{"compound": "amorphous Si3N4 with 4.3 NH2 and 4.3 NH per nm²", "system": "reaction N-H* + HfCp2Me2 → N-Hf(C5H5)2Me* + CH4 (HfCp2Me2 = bis(cyclopentadienyl)dimethylhafnium) at a full inhibitor layer of acetylacetone (enol) (bound by Hacac + NH2* → C5H7O2* + NH3; 3.4 per nm²), less one molecule per cell,, 1.16 nm² cell", "method": "optB88-vdW//r2SCAN+rVV10", "remark": "not checked against measurements; its edge-sharing tetrahedra may be unusually reactive; one patch of a glass that a learned potential made; the slab has a lower form", "TS energy relative to separated reactants [eV]": 1.73, "ΔE‡ (from the adsorbed state) [eV]": 2.77, "inhibitor-induced shift in transition-state energy (inhibited minus uninhibited surface, each at its best site) [eV]": 1.77, "ΔE, separated reactants → adsorbed products [eV]": 0.30, "reaction energy from the separated reactants to the separated products [eV]": -0.61}
{"compound": "RuCp2 adsorbed on hydroxylated monoclinic HfO2(001), with 7.6 bridging OH per nm²", "system": "coverage 0.95 per nm², intact", "method": "ωB97M-V//r2SCAN+rVV10", "remark": "not checked against measurements", "adsorption energy E_ads (negative = exothermic) [eV]": -0.81}
{"compound": "glassy InGaZnO4", "system": "O atom (bonded to 3 In and 1 Ga; 3.34 Å from the defect) at interstitial H (charge +1; as a hydroxyl; nearest metals Ga at 2.3 Å, In at 2.7 Å, In at 2.8 Å, Ga at 2.8 Å and In at 3.0 Å)", "method": "r²SCAN", "remark": "such values missed their lab check; a learned potential made the glass", "oxygen-17 quadrupolar coupling C_Q [MHz]": 2.40, "η (EFG)": 0.14}
{"compound": "clean GaAs(110)", "system": "O atom (bonded to H and C) of intact adsorbed acetic acid, coverage 0.74 per nm²", "method": "r2SCAN on r2SCAN+rVV10 geometries", "Bader effective charge of oxygen in the ground state [e]": -1.20}
{"compound": "Zr–O bond cleavage in the zirconium silicate cluster model Zr(OH)3–OSi(OH)3 by aqueous H2O2 with the reagent's O–O bond left intact", "system": "3 further explicit waters, etchant at 1 mol/L, a path on which the metal first binds the new group", "method": "ωB97M-V/SMD//B3LYP-D4", "remark": "this method missed its lab check; the metal has fewer neighbors than in many solids, so may react far more easily than its film; the metal may hold too few waters; ωB97M-V's barriers on metals are below measured ones; forms with a further bridge, which can be much lower, were left out", "Gibbs free energy barrier at 25 °C (largest rise from the reactants or any preceding minimum) [kJ/mol]": 45.3, "base-10 logarithm of the per-bond Eyring rate in s⁻¹ at 25 °C and an etchant concentration of 1 mol L⁻¹": 4.9}
{"compound": "amorphous In-Ga-O with In:Ga = 1:5", "system": "O atom (bonded to 1 In and 3 Ga; 2.71 Å from the defect) at an O vacancy (charge +2; the missing O was bonded to 3 Ga; nearest metals Ga at 2.0 Å, Ga at 2.1 Å, Ga at 2.5 Å, In at 3.0 Å and Ga at 3.3 Å)", "method": "LAK on r2SCAN geometries", "remark": "such values missed their lab check; a learned potential made the glass", "oxygen-17 quadrupolar coupling C_Q [MHz]": -1.45}
{"compound": "the gas-phase dissociation Mo(NtBu)2(OH) → Mo(NtBu)2 + OH", "method": "ωB97M-V//ωB97X-D3(BJ)", "remark": "not checked against measurements; a ground state's spin is unsure", "0 K bond dissociation energy [eV]": 4.83}
{"compound": "the reaction CH3CH(CH3)NC(CH3)(O)NCH(CH3)CH3* + O* → CH3CH(CH3)NC(CH3)(O)NC(CH3)CH3* + OH* on Co(0001)", "method": "optB88-vdW//rev-vdW-DF2", "remark": "not checked against measurements", "reaction energy relative to isolated adsorbed species, without coadsorbate interactions [eV]": -0.01}
{"compound": "Pt(MeCp)(CH3) adsorbed on Pt(111)", "method": "r2SCAN+rVV10//rev-vdW-DF2", "remark": "the same calculation in rev-vdW-DF2 missed its lab check", "formation energy, ΔE_form, using solid Pt, CH4 gas and H2 gas as references [eV]": 5.96}
{"compound": "amorphous WO3 with 4.1 OH per nm² (a model of tungsten's native oxide)", "system": "reaction MoCl5 → MoCl4* + Cl*, 1.46 nm² cell, gas at 10 Pa", "method": "transition-state theory on r2SCAN+rVV10", "remark": "this method missed its lab check on sticking probabilities; one patch of a glass that a learned potential made; the saddle may be that of another motion; with estimated vibrations", "log10 of the prefactor of the reaction from the adsorbed state in s⁻¹ at 250 °C": 13.8, "log10(k/s⁻¹) from the adsorbed state at 250 °C": 6.9}
{"compound": "Hf0.5Zr0.5O2 with the monoclinic P21/c structure, Y acceptors on 12.5% of the cation sublattice, O-site vacancies (3.12%) providing charge compensation", "system": "stress-free, one quasi-random Hf14Zr14Y4O62 cell", "method": "GGA-PBEsol", "mean strain-clamped static permittivity, electronic plus ionic": 19.0, "ε_min^S (static, smallest principal value)": 16.4, "intermediate principal component of the static permittivity tensor (clamped)": 19.4, "largest eigenvalue of the static dielectric tensor at fixed strain": 21.2}
{"compound": "an extra Zn atom in amorphous SiO2", "system": "mean over cells' lowest sites", "method": "PBEsol on r2SCAN geometries", "remark": "not checked against measurements; a learned potential made the glass", "(0/2+) CTL above the VBM [eV]": 2.13}